Computed values

HSE06 at r²SCAN's lattice gives N on O's site next to Y on Hf's site in HfO2 in Pca21 (charge +2, at a 3-fold site of O, C1 symmetry) a mean distance from N to 2 O neighbours (for the defect's N) of 1.446 Å.